Computed values

Calculations on Ta2Co2In [No. 127] with r²SCAN yield an interband ε2 (3 eV) of 22 and an interband ε2 (5 eV) of 12. With r2SCAN+rVV10, we obtain for SnCl4 [No. 14] a distance to the next valence band of 0.00 eV.